Computed values

formula & system & functional & remark & total ionization cross section at an incident electron energy of 70 eV [Å²] & total ionization cross section at an incident electron energy of 100 eV [Å²] & total ionization cross section at an incident electron energy of 200 eV [Å²] & total ionization cross section at an incident electron energy of 500 eV [Å²] & total ionization cross section at an incident electron energy of 1000 eV [Å²] \\
\hline
gaseous LaCp2Br & name: bromobis(cyclopentadienyl)lanthanum & binary-encounter-Bethe (BEB) theory on Hartree-Fock orbitals with an ωB97M-V threshold & not checked against measurements & 30.2 & 29.1 & 22.7 & 13.1 & 7.91 \\
gaseous VO(OMe)2 & name: dimethoxooxovanadium & binary-encounter-Bethe (BEB) theory on G0W0 levels//ωB97X-D3(BJ) & not checked against measurements & 14.6 & 14.7 & 12.4 & 7.65 & 4.73 \\
gaseous SCl3 & name: sulfur trichloride & binary-encounter-Bethe (BEB) theory on G0W0 levels//ωB97X-D3(BJ) & not checked against measurements & 14.1 & 13.4 & 10.2 & 5.78 & 3.45 \\
gaseous NiMe2 & name: dimethylnickel & binary-encounter-Bethe (BEB) theory on G0W0 levels//ωB97X-D3(BJ) & not checked against measurements; a ground state's spin is unsure & 9.65 & 9.79 & 8.50 & 5.50 & 3.49 \\
gaseous FeF(CO)4 & name: tetracarbonylfluoroiron & binary-encounter-Bethe (BEB) theory on G0W0 levels//ωB97X-D3(BJ) & not checked against measurements & 16.1 & 16.9 & 15.1 & 9.79 & 6.20 \\
gaseous As(tBu) & name: (tert-butyl)arsenic & binary-encounter-Bethe (BEB) theory on G0W0 levels//ωB97X-D3(BJ) & not checked against measurements & 16.2 & 15.3 & 11.7 & 6.68 & 4.00 \\
gaseous SeCl(NEt2) & name: chloro(diethylamido)selenium & binary-encounter-Bethe (BEB) theory on Hartree-Fock orbitals with an ωB97M-V threshold & not checked against measurements & 19.6 & 18.9 & 14.8 & 8.58 & 5.17 \\
gaseous Sn(OAc)2 & name: bis(acetato)tin & binary-encounter-Bethe (BEB) theory on G0W0 levels//ωB97X-D3(BJ) & not checked against measurements & 19.2 & 19.2 & 15.8 & 9.54 & 5.85 \\
gaseous AlF(NH2)2 & name: diamidofluoroaluminium & binary-encounter-Bethe (BEB) theory on G0W0 levels//ωB97X-D3(BJ) & not checked against measurements & 9.08 & 9.06 & 7.47 & 4.53 & 2.78 \\
gaseous ZnMe(SH) & name: methyl(sulfanyl)zinc & binary-encounter-Bethe (BEB) theory on G0W0 levels//ωB97X-D3(BJ) & not checked against measurements & 10.5 & 10.2 & 8.29 & 5.14 & 3.23 \\
gaseous PtBr(CO) & name: bromo(carbonyl)platinum & binary-encounter-Bethe (BEB) theory on G0W0 levels//ωB97X-D3(BJ) & not checked against measurements & 13.8 & 13.4 & 10.7 & 6.35 & 3.87 \\
gaseous CaI2 & name: calcium diiodide & binary-encounter-Bethe (BEB) theory on G0W0 levels//ωB97X-D3(BJ) & not checked against measurements & 14.8 & 13.2 & 9.26 & 4.94 & 2.88 \\